DFT-LDA run on Ti2V2C3 [C2/m, No. 12] finished: electronic DOS in a window of about ±0.4 eV centered on the Fermi energy = 0.447 states/eV per atom
r2SCAN meta-GGA run on Zr3InCN [P-3m1, No. 164], neutral antisite zirconium on the indium sublattice, 36-atom cell finished: electronic DOS in a window of about ±0.4 eV centered on the Fermi energy = 0.415 states/eV per atom
DFT-LDA run on YAu4Zn3 [R-3m, No. 166], zirconium replacing yttrium, 1 in 4 finished: electronic DOS in a window of about ±0.4 eV centered on the Fermi energy = 0.377 states/eV per atom
HSE06 hybrid DFT run on Fe5GaAl2 [I4/mmm] finished: electronic DOS in a window of about ±0.4 eV centered on the Fermi energy = 0.349 states/eV per atom, near-E_F spin polarization = -33.49 %, maximum atom-resolved spin moment = 2.784 μ_B
AM05 run on Mg2Rh5CoB2 [P4/mbm], neutral Mg vacancy, 40-atom cell finished: electronic DOS in a window of about ±0.4 eV centered on the Fermi energy = 0.649 states/eV per atom, near-E_F spin polarization = -32.09 %, net spin magnetic moment per cell = 10.95 μ_B, maximum atom-resolved spin moment = 1.972 μ_B
HSE06 hybrid DFT run on MgYSn2 [I-42m], neutral Y-on-Mg antisite, 32-atom cell finished: electronic DOS in a window of about ±0.4 eV centered on the Fermi energy = 0.234 states/eV per atom
DFT (PBEsol) run on Pd6ZnBi [P4/mmm], neutral Zn-on-Bi antisite, 32-atom cell finished: electronic DOS in a window of about ±0.4 eV centered on the Fermi energy = 0.775 states/eV per atom
r2SCAN meta-GGA run on Sc3CuZn3Si2 [P31m, No. 157], neutral antisite zinc on the silicon sublattice, 27-atom cell finished: electronic DOS in a window of about ±0.4 eV centered on the Fermi energy = 0.333 states/eV per atom
DFT (PBEsol) run on TiHf2NbO8 [Pmm2, No. 25], erbium replacing hafnium (site 2 of 2), 1 in 4 finished: electronic DOS in a window of about ±0.4 eV centered on the Fermi energy = 0.359 states/eV per atom, near-E_F spin polarization = -48.53 %, net spin magnetic moment per cell = 2.689 μ_B, maximum atom-resolved spin moment = 2.677 μ_B
r2SCAN meta-GGA run on Hf8C3N3S2 [P-3m1, No. 164], neutral antisite carbon on the sulfur sublattice, 48-atom cell finished: electronic DOS in a window of about ±0.4 eV centered on the Fermi energy = 0.247 states/eV per atom
HSE06 hybrid DFT run on Ta3WRu2 [P4/mmm], neutral Ta vacancy (8-fold site), 24-atom cell finished: electronic DOS in a window of about ±0.4 eV centered on the Fermi energy = 0.294 states/eV per atom
DFT (PBEsol) run on ScRh2Ni [P4/mmm, No. 123], iridium replacing rhodium, 1 in 16 finished: electronic DOS in a window of about ±0.4 eV centered on the Fermi energy = 1.058 states/eV per atom